DFT results

rSCAN gives In4Ga2AsP2Sb3 (P1, #1) (remark: doubtful: it includes the strain energy of another functional's geometry) an energy of mixing from In4Ga2P3Sb3 and In4Ga2As3Sb3 in the C2 structure of -0.393 meV/atom.